Task: estimate the r2SCAN+rVV10 result for diethyl disulfide adsorbed on amorphous HfO2 with 6.7 OH per nm² (1.19 nm² cell) (remark: one patch of a glass that a learned potential made).
Answer: nearest-neighbor distance from the molecule's S to surface Hf 2.99 Å, nearest-neighbor distance from the molecule's S to surface H 2.37 Å and Bader net charge of the adsorbate 0.05 e